Task: estimate the r²SCAN+rVV10 result for monoclinic (P21/c) HfO2 with La on 3.12% of the cation sites and H on 1.56% of the anion sites (stress-free, one quasi-random Hf31LaO63H cell).
Answer: density ρ 10.039 g/cc and effective polar optical phonon frequency 344 cm^-1